## amorphous Si18Te82
HSE06 results
remark: a learned potential made the glass
calculated band gap excluding tail states: 1.46 eV